Computed values

We ran r²SCAN on the (100) surface of MnPt6Zn5 [Cmmm] and found that its workfunction is 4.67 eV.